MACE-MPA-0+D3(BJ) (machine-learned potential) run on ordered Na0.25Li1.75O in Imm2, #44 (remark: doubtful: the cell and its end members may not have kept one structure) finished: energy of mixing ΔE_mix (reference states: Li2O and Na2O, both in space group P42/mnm) = 28.43 meV/atom